{"compound": "ZrCuSiAs", "space_group": "P4/nmm, tetragonal", "system": "neutral copper-on-silicon antisite (Cu_Si), 32-atom simulation cell, with respect to the elemental phases", "method": "GGA-PBEsol", "formation energy [eV]": 0.98}
{"compound": "ordered InP₀.₆Sb₀.₄", "space_group": "Cm, monoclinic", "system": "neutral phosphorus-on-indium antisite (P_In) (site 5 of 5), 30-atom simulation cell, with respect to the elemental phases", "method": "revPBE+D3(BJ)", "remark": "doubtful: it includes the strain energy of another functional's geometry", "formation energy [eV]": 2.27}
{"compound": "Li₅TiP₃", "space_group": "P-1, triclinic", "system": "neutral titanium vacancy (V_Ti), 36-atom simulation cell, with respect to the elemental phases", "method": "MS2", "remark": "doubtful: it includes the strain energy of another functional's geometry", "formation energy [eV]": 5.93}
{"compound": "TiSi₃O₈", "space_group": "Cmmm, orthorhombic", "system": "neutral titanium-on-silicon antisite (Ti_Si) (site 2 of 2), 24-atom simulation cell, with respect to the elemental phases", "method": "GGA-PBEsol", "formation energy [eV]": -0.54}
{"compound": "Mg2Ag3In3", "space_group": "P-6m2", "system": "neutral Mg vacancy (site 1 of 2), 24-atom cell, from the pure elements", "method": "GGA-PBEsol", "remark": "doubtful: it includes the strain energy of another functional's geometry", "formation energy [eV]": 0.49}
{"compound": "alpha-lithium nitride", "system": "neutral hydrogen in an interstitial position (Hᵢ), 32-atom supercell at +1% equibiaxial strain parallel to (0001), Li-rich growth conditions", "method": "PET-OMat-S+D3(BJ) (machine-learned potential)", "formation energy [eV]": -0.20}
{"compound": "Al₅N₂PAs₂", "space_group": "R3m, rhombohedral", "system": "neutral aluminum vacancy (V_Al) (site 5 of 5), 30-atom simulation cell, with respect to the elemental phases", "method": "GGA-PBE", "remark": "doubtful", "formation energy [eV]": 2.35}
{"compound": "KPd₂O₃", "space_group": "R-3m, rhombohedral", "system": "neutral palladium vacancy (V_Pd) (6-fold site), 24-atom simulation cell, with respect to the elemental phases", "method": "SevenNet-l3i5 (machine-learned potential)", "formation energy [eV]": 2.76}